DFT results

The reaction O-Mn(EtCp)* + N2H4 → O-Mn(NHNH2)* + EtCpH (co-reactant's ligand exchange; following O-H* + Mn(EtCp)2 → O-Mn(EtCp)* + EtCpH; the grafted Mn is bonded to one O and one OH of the surface) on α-cristobalite SiO2(101) with 4.9 single silanols per nm² (1.63 nm² cell) was studied in rev-vdW-DF2//r2SCAN+rVV10 (remark: not checked against measurements), where its binding energy before reaction (negative if bound) equals -0.84 eV, its reaction energy ΔE, separated reactants → separated products equals 0.63 eV, its ΔE_rxn from the separated reactants to the adsorbed products, prior to desorption equals -0.20 eV and its desorption energy of the gas-phase product equals 0.82 eV. The reaction SbH3(g) → SbH2* + H* (dissociative adsorption) at the two atoms of one dimer (bare Ge and bare Ge) on otherwise Cl-covered Ge(001) with a (2×1) reconstruction (2.56 nm² cell) was studied in r2SCAN+rVV10 (remark: not checked against measurements), where its binding energy before reaction (negative if bound) equals -1.29 eV and its reaction energy relative to the separated reactants equals -2.19 eV.